| Crystal | System | Functional | Remark | Result |
|---|---|---|---|---|
| (101) facet of SiO2 in the α-cristobalite phase capped with 4.9 OCH3 per nm² | surface O atom (bonded to H and Si; donating an H bond to Br; 1.3 Å below the adsorbate-free surface's top heavy atom) beside reacted HBr (split into CH3Br (with CH3 from the slab, with no bond to the surface) and H (on O)), adsorbed at an areal density of 0.61/nm² | r2SCAN+rVV10 | other products may be lower | bond length d(O-H) 0.97 Å; bond length d(O-Si) 1.62 Å; H···Br distance of the donated hydrogen bond 2.40 Å |
| hydroxylated hexagonal La2O3(0001), with 10.0 OH per nm² | surface O atom (bonded to H and 2 La; accepting an H bond from O; 0.1 Å below the adsorbate-free surface's top heavy atom) beside reacted SiH2I2 (split into H2ISi (on O) and I (on La)), coverage 0.83 per nm² | r2SCAN+rVV10 | one of several forms of this termination; the surface is metastable, as it has a lower form; other products may be lower | bond length d(O-H) 0.96 Å; O-La bond length (min) 2.50 Å; largest bonded O–La distance 2.52 Å; hydrogen-bond distance to the H of the donor O–H group 1.53 Å |
| a-HfO2 functionalized with OH at 6.7 groups/nm² | surface O atom (bonded to H, and to Si of the adsorbate; accepting an H bond from O, donating an H bond to O; 0.8 Å below the adsorbate-free surface's top heavy atom) beside reacted SiH2 (turned into H3OSi (with OH from the slab, on O)), adsorbed at an areal density of 0.84/nm² | r2SCAN+rVV10 | one small patch, and a learned potential made the glass; other products may be lower | bond length d(O-H) 1.01 Å; oxygen–silicon bond distance to the adsorbate 1.63 Å; hydrogen-bond distance to the H of the donor O–H group 1.80 Å; H···O distance of the donated hydrogen bond 1.58 Å |
| monoclinic ZrO2(-111) hydroxylated to 4.5 bridged OH groups/nm² | surface O atom (bonded to H and Zr, and to C of the adsorbate; 0.8 Å above the adsorbate-free surface's top heavy atom) beside intact adsorbed butanal, adsorbed at an areal density of 0.75/nm² | r2SCAN+rVV10 | a bond of the surface opens | bond length d(O-H) 0.97 Å; bond length d(O-Zr) 2.31 Å; oxygen–carbon bond distance to the adsorbate 1.49 Å |